r²SCAN+SOC predicts that Vac_Au^{0} in cubic CaLaAuCu in No. 216 (32-atom host supercell, chemical potentials taken from the elemental phases) (remark: doubtful: it includes the strain energy of another functional's geometry) has a formation energy of 2.03 eV. hybrid DFT (HSE06) predicts that Al_Cu^{0} (next to 3 Al, 6 Cu and 3 Ni) in rhombohedral NiCu2Al2 in No. 160 (35-atom host supercell, chemical potentials taken from the elemental phases) (remark: doubtful: it includes the strain energy of another functional's geometry) has a formation energy of -0.89 eV. PET-OMat-S (machine-learned potential) gives Vac_Ti^{0} in orthorhombic TiTaSi4 in No. 22 (36-atom host supercell, chemical potentials taken from the elemental phases) a formation energy of 3.89 eV. DFT (PBEsol) gives Vac_Ge^{0} (site 3 of 4) in orthorhombic SnGe5Si2 in No. 38 (32-atom host supercell, chemical potentials taken from the elemental phases) (remark: doubtful: a label or description may not fit the structure that was computed) a formation energy of 1.22 eV. MS-PBEl predicts that Vac_Co^{0} (6-fold site) in trigonal HfCoAl in No. 157 (27-atom host supercell, chemical potentials taken from the elemental phases) (remark: doubtful: it includes the strain energy of another functional's geometry) has a formation energy of 0.87 eV. r²SCAN+D4 gives Vac_Se^{0} in monoclinic BeZn3SeTe3 in No. 8 (32-atom host supercell, chemical potentials taken from the elemental phases) a formation energy of 3.92 eV. PET-OMAD-S (machine-learned potential) predicts that Vac_La^{0} in tetragonal La2Pt3AgSn4 in No. 115 (30-atom host supercell, chemical potentials taken from the elemental phases) has a formation energy of 3.80 eV. PET-OMat-S+D3(BJ) (machine-learned potential) gives a neutral S vacancy (site 2 of 2) in HgZn4S2Te3 in R3m (40-atom cell, from the pure elements) a formation energy of 3.50 eV.